| Compound | Space group | Theory | Bulk modulus K [GPa] |
|---|---|---|---|
| Zr3SeS2 | R32 | DFT (PBEsol) | 145 |
| intermetallic ZrAuAl2 | P4/mmm | DFT (PBEsol) | 129 |
| Cd4S3Te | Pmn21 | DFT (PBEsol) | 55 |
| Cd2Hg2S3Te | Pc | Stillinger-Weber (force field) | 58 |
| YInSe2 (yttrium indium selenide) | R3m | SevenNet-l3i5 (machine-learned potential) | 30 |
| YSc2N (yttrium scandium nitride) | R-3m | hybrid DFT (HSE06) | 74 |
| KIrTe2 | P-3m1 | PBEsol0 | 55 |
| intermetallic SrIn4Bi2 | C2/m | PET-OMAD-S (machine-learned potential) | 35 |